DFT results

compound & space group & case & theory & remark & result \\
\hline
amorphous SiO2 with 4.1 OH per nm² & - & B atom (in BH2; bonded to 2 H, and to O of the surface) of reacted BH3 (split into BH2 (on O) and H (on Si)), coverage 0.69 per nm² & r2SCAN ΔSCF on r2SCAN+rVV10 geometries & not checked against measurements; one small patch, and a learned potential made the glass; the surface is metastable, as it has a lower form; other products may be lower & B 1s core-level shift with respect to B bound to 3 H atoms in gaseous BH3 -0.52 eV; B 1s XPS shift due to initial-state effects, relative to B with 3 bonded H neighbors in BH3 vapor 1.22 eV; final-state contribution to the B 1s core-level shift relative to B bonded to 3 H in gas-phase BH3 -1.74 eV \\
4H-SiC & P63mc & B on C's site next to interstitial O, 4H polytype, charge +1, on the C site with 4 Si at 1.89 Å, atom: B with 1 O at 1.38 Å and 2 Si at 1.89 Å, part of the defect & PBEsol ΔSCF on r2SCAN geometries & such values missed their lab check, which had only other elements; less sure, as charge may have moved towards the hole & B 1s core-level shift with respect to B_Si in the -1 charge state 0.47 eV \\
bare, unpassivated (001) surface of the C54 polymorph of TiSi2 & - & B atom (bonded to 4 H and B) of intact adsorbed B2H6, at a coverage of 0.64/nm² & RPBE ΔSCF on r2SCAN+rVV10 geometries & not checked against measurements; the thin slab distorts; the surface is metastable, as it has a lower form; at best metastable, as a reacted form is lower; a charge-transfer final state, so the main line may lie higher & B 1s core-electron binding energy shift (ΔCEBE) from B attached to 4 H and another B in an isolated B2H6 molecule, with the adsorbate-free slab's work function added -3.64 eV \\
BN & F-43m & Zn on B's site, charge -1, atom: B with 4 N at 1.50 to 1.59 Å, 2.6 Å from the defect & HSE06 ΔSCF on r2SCAN geometries & such values missed their lab check, which had only other elements & change in boron 1s binding energy from its perfect-crystal value -0.75 eV \\
clean Si(100)-p(2×2) with buckled dimers & - & B atom (in BF2; bonded to 2 F, and to Si of the surface) of reacted BF3 (split into BF2 (on Si) and F (on Si)), at a coverage of 0.85/nm² & HSE06 ΔSCF on r2SCAN+rVV10 geometries & not checked against measurements; other products may be lower; less sure, as electrons probably drifted into a level that the hole pulls down & B 1s core-level shift with respect to B bound to 3 F atoms in gaseous BF3 -5.43 eV \\
clean (0001) face of Al2O3 in the alpha phase & - & B atom (bonded to 3 F, and to O of the surface) of intact adsorbed BF3, at a coverage of 0.73/nm² & r2SCAN ΔSCF on r2SCAN+rVV10 geometries & not checked against measurements; partly dissociated, with a bond stretched by over 18% & B 1s core-level shift with respect to B bound to 3 F atoms in gaseous BF3 -3.23 eV; B 1s XPS shift due to initial-state effects, relative to B with 3 bonded F neighbors in BF3 vapor -1.07 eV; final-state contribution to the B 1s core-level shift relative to B bonded to 3 F in gas-phase BF3 -2.16 eV \\
diamond-cubic germanium & - & B_Ge-P_Ge complex, at the measured lattice, charge 0, atom: B with 1 P at 2.06 Å and 3 Ge at 2.17 Å, part of the defect & HSE06 ΔSCF on r2SCAN geometries & such values missed their lab check, which had only other elements; one k-point can split like atoms by about 0.3 eV & B 1s core-level shift with respect to B_Ge in the -1 charge state 0.69 eV \\
zinc-blende gallium(III) arsenide & F-43m, No. 216 & B_Ga-O_As complex, charge +1, atom: B with 1 O at 1.32 Å and 2 As at 2.15 Å, part of the defect & HSE06 ΔSCF on r2SCAN geometries & such values missed their lab check, which had only other elements; one k-point can split like atoms by about 0.3 eV & B 1s core-level shift with respect to B_Ga in the 0 charge state 0.95 eV \\
wurtzite aluminum nitride & P63mc, No. 186 & B_Al-V_N complex, charge -1, atom: B with 2 N at 1.54 to 1.55 Å and 2 Al at 2.30 to 2.38 Å, part of the defect & r2SCAN ΔSCF & such values missed their lab check, which had only other elements & B 1s core-level shift with respect to B_Al in the 0 charge state -2.42 eV; B 1s BE shift due to initial-state effects, relative to the B-on-Al defect at q = 0 -1.92 eV; final-state screening term in ΔEB(B 1s) relative to B_Al(q = 0) -0.50 eV \\
Mo(110)-(2×1) with 0.5 ML of O in threefold hollow sites & - & B atom (bonded to 4 H and B; 1.9 Å above the adsorbate-free surface's top heavy atom) of intact adsorbed B2H6, at a coverage of 0.89/nm² & PBEsol ΔSCF on r2SCAN+rVV10 geometries & not checked against measurements; at best metastable, as a reacted form is lower & B 1s core-electron binding energy shift (ΔCEBE) from B attached to 4 H and another B in an isolated B2H6 molecule, with the adsorbate-free slab's work function added -1.78 eV \\